Formula & Case & Functional & Remark & Result \\
\hline
methylated amorphous SiO2 (a model of SiOCH), with 2.8 Si-CH3 and 1.4 OH per nm² & reaction C4H10O3P* + H2O → BuPO3H2 + OH* at a full inhibitor layer of butylphosphonic acid (bound by BuPO3H2 + OH* → PC4H10O3* + H2O; 0.7 per nm²), 1.45 nm² cell, gas at 10 Pa & transition-state theory on HSE06-D3(BJ)//r²SCAN+rVV10 & r2SCAN+rVV10 missed its lab check on layers' densities and losses; one patch of a glass that a learned potential made; the adsorbed product is no minimum; the products lie above the transition state; the saddle covers only an earlier part of the step; the slab may have a lower form & log10 of the net rate per site in s⁻¹ at 150 °C, ignoring competing reactions -2.2; log10 of the net rate per site in s⁻¹ at 250 °C, ignoring competing reactions -1.7; log10 of the net rate per site in s⁻¹ at 350 °C, ignoring competing reactions -1.3; log10 of the net rate per site in s⁻¹ at 450 °C, ignoring competing reactions -1.0 \\
pristine TiN(100) & reaction Ru(PhEt)(Et-chd) → Ru(PhEt)* + Et-chd* (Ru(PhEt)(Et-chd) = (1-ethyl-1,4-cyclohexadiene)(ethylbenzene)ruthenium) at a full inhibitor layer of trimethoxy(propyl)silane (bound by Si(nPr)(OMe)3 → SiC5H13O2* + CH3O*; 1.7 per nm²), less one molecule per cell,, 1.78 nm² periodic slab, gas held at 10 Pa & transition-state theory on rev-vdW-DF2//r²SCAN+rVV10 & not checked against measurements; a by-product's leaving isn't counted; from a constrained structure, not a true saddle; the top may be a constrained point on the way into the layer; with estimated vibrations & log10 of the net rate per site in s⁻¹ at 150 °C, ignoring competing reactions -4.4; log10 of the net rate per site in s⁻¹ at 250 °C, ignoring competing reactions -3.5; log10 of the net rate per site in s⁻¹ at 350 °C, ignoring competing reactions -2.8 \\
amorphous HfO2 with 6.7 OH per nm² & reaction C3H7O* → C3H6 + O* + H* at a full inhibitor layer of isopropanol (bound by iPrOH + OH* → C3H7O* + H2O; 5.0 per nm²), 1.19 nm² cell & transition-state theory on ωB97M-V//r²SCAN+rVV10 & r2SCAN+rVV10 missed its lab check on layers' densities and losses; a lower path may exist; one patch of a glass that a learned potential made; the loss may only thin the layer; with estimated vibrations & log10 of the net rate per site in s⁻¹ at 150 °C, ignoring competing reactions -12.5; log10 of the net rate per site in s⁻¹ at 250 °C, ignoring competing reactions -7.6; log10 of the net rate per site in s⁻¹ at 350 °C, ignoring competing reactions -4.3; log10 of the net rate per site in s⁻¹ at 450 °C, ignoring competing reactions -1.8 \\
clean (0001) surface of ruthenium & reaction Ru(tmm)(CO)3 → Ru(tmm)(CO)2* + CO* (Ru(tmm)(CO)3 = tricarbonyl(trimethylenemethane)ruthenium) at a full inhibitor layer of acetylacetone (enol) (bound by Hacac → C5H7O2* + ½ H2; 2.5 per nm²), 1.57 nm² periodic slab, gas held at 10 Pa & transition-state theory on optB88-vdW//r²SCAN+rVV10 & not checked against measurements; from a constrained structure, not a true saddle; the inhibitors move aside, over an unknown barrier; the top may be a constrained point on the way into the layer; with estimated vibrations & log10 of the net rate per site in s⁻¹ at 150 °C, ignoring competing reactions -5.0; log10 of the net rate per site in s⁻¹ at 250 °C, ignoring competing reactions -4.2; log10 of the net rate per site in s⁻¹ at 350 °C, ignoring competing reactions -3.7 \\
clean (110) surface of tungsten & reaction Hf(NO3)4 → HfN4O12* (with its ring open) at a full inhibitor layer of acetylacetone (enol) (bound by Hacac → C5H7O2* + ½ H2; 2.7 per nm²), less one molecule per cell,, 1.48 nm² periodic slab, gas held at 10 Pa & transition-state theory on optB88-vdW//r²SCAN+rVV10 & not checked against measurements; an upper limit; its electronic state is in doubt; other bonds change too; with estimated vibrations & log10 of the net rate per site in s⁻¹ at 150 °C, ignoring competing reactions 4.1; log10 of the net rate per site in s⁻¹ at 250 °C, ignoring competing reactions 4.0; log10 of the net rate per site in s⁻¹ at 350 °C, ignoring competing reactions 4.0 \\
a-Al$_2$O$_3$ slab with 7.2 surface OH per nm² & reaction O-H* + AlMe3 → O-AlMe2* + CH4 (AlMe3 = trimethylaluminium) at a full inhibitor layer of acetic acid (bound by AcOH + OH* → C2H3O2* + H2O; 5.4 per nm²), 1.11 nm² periodic slab, gas held at 10 Pa & transition-state theory on r²SCAN+rVV10 & not checked against measurements; from a constrained structure, not a true saddle; one patch of a glass that a learned potential made; the reference layer relaxed to a lower form; the slab has a lower form; with estimated vibrations & log10 of the net rate per site in s⁻¹ at 150 °C, ignoring competing reactions -2.4; log10 of the net rate per site in s⁻¹ at 250 °C, ignoring competing reactions -1.4; log10 of the net rate per site in s⁻¹ at 350 °C, ignoring competing reactions -1.4 \\
a-Si$_3$N$_4$ slab terminated by NH$_2$ (4.3 nm⁻²) and NH (4.3 nm⁻²) & reaction N-H* + HfCp(OMe)3 → N-Hf(C5H5)(OMe)2* + MeOH (HfCp(OMe)3 = (cyclopentadienyl)trimethoxohafnium) at a full inhibitor layer of acetic acid (bound by AcOH + NH2* → C2H3O2* + NH3; 4.3 per nm²), 1.16 nm² periodic slab, gas held at 10 Pa & transition-state theory on r²SCAN+rVV10 & not checked against measurements; its edge-sharing tetrahedra may be unusually reactive; one patch of a glass that a learned potential made; the slab has a lower form; with estimated vibrations & log10 of the net rate per site in s⁻¹ at 150 °C, ignoring competing reactions -14.0; log10 of the net rate per site in s⁻¹ at 250 °C, ignoring competing reactions -12.7; log10 of the net rate per site in s⁻¹ at 350 °C, ignoring competing reactions -11.7 \\
clean (110) surface of molybdenum & reaction MoCp2H2 → MoH(C5H5)2* + H* (MoCp2H2 = bis(cyclopentadienyl)dihydridomolybdenum) at a full inhibitor layer of butanethiol (bound by BuSH → C4H9S* + ½ H2; 5.9 per nm²), 1.54 nm² periodic slab, gas held at 10 Pa & transition-state theory on optB88-vdW//r²SCAN+rVV10 & not checked against measurements; from a constrained structure, not a true saddle; the final products' energy is unknown; the inhibitors move aside, over an unknown barrier; the top may be a constrained point on the way into the layer; with estimated vibrations & log10 of the net rate per site in s⁻¹ at 150 °C, ignoring competing reactions -42.8; log10 of the net rate per site in s⁻¹ at 250 °C, ignoring competing reactions -34.9; log10 of the net rate per site in s⁻¹ at 350 °C, ignoring competing reactions -29.4 \\